First-principles data

At the QSGW level, Al4As3Bi [P-43m] (on the lattice of Ga4As3Bi) shows a calculated band gap Eg of 1.2 eV.

At the r2SCAN+D3(BJ)-ATM level, Ba4 Cl1 H1 N2 [R-3m, No. 166] (keeping the Sr4N2HCl lattice) shows a calculated band gap Eg of 0.7 eV.

At the r2SCAN+D3(BJ)-ATM level, Gd2S3-type scandium(III) oxide (remark: doubtful: it includes the strain energy of another functional's geometry) shows an enthalpy of formation of -3.8 eV per atom. As measured, Sc2O3 (Ia-3) has a formation enthalpy of -1909.9 kJ/mol (298 K).

According to MS2, H6 K2 Ti1 [P-62m, No. 189] has a CBM effective mass of 2.35 mₑ.

At the r²SCAN level, Al3 In1 P3 Sb1 [P3m1, No. 156] shows a hole effective mass (harmonic mean over directions) of 0.292 mₑ.

At the rVV10 level, Nb3VS10 [Pm] (remark: doubtful: the gap is so narrow that the bands may be inverted) shows a CBM effective mass of 0.40 mₑ.

According to HSE06, Br6 Na1 Rb1 Te1 [P312, No. 149] has a calculated smallest valence-to-conduction band gap at the same k-point of 3.374 eV.

According to PET-OMat-S (machine-learned potential), Ag1 Al5 [Pmmm, No. 47] (remark: without LO-TO splitting) has a highest Γ-point phonon frequency of 302 cm^-1.

According to r²SCAN, Cd1 K1 Na1 O2 [C2/m, No. 12] (remark: without LO-TO splitting) has a highest Γ-point phonon frequency of 475 cm^-1.

At the r²SCAN level, Ag2 Au1 In1 [P4mm, No. 99] shows an electronic density of states near the Fermi level (within about 0.2 eV) of 0.322 states/eV per atom.

At the LDA level, Ag1 Au2 Cu5 [Cmmm, No. 65] shows an electronic density of states near the Fermi level (within about 0.4 eV) of 0.279 states/eV per atom.

According to PET-OMAD-S (machine-learned potential), Cd1 Pd2 Ti1 [P4/mmm, No. 123] has an enthalpy of formation of -0.5 eV per atom.